DFT results

r2SCAN+rVV10 gives an Al-on-Pb substitution (Al(Pb)) in rock salt lead(II) selenide a nearest-neighbor Al-Se distance (charge state +1) of 2.42 Å and a Δr(Al) from the lattice site, q = +1 of 0.66 Å.